First-principles data

trigonal SnPtS2Se2 (P-3m1) | PBE+D3(BJ) | E_f -0.44 eV/atom
orthorhombic Hf3ZrC3P (Pmmm) | MACE-MPA-0 (machine-learned potential) | E_f -0.94 eV/atom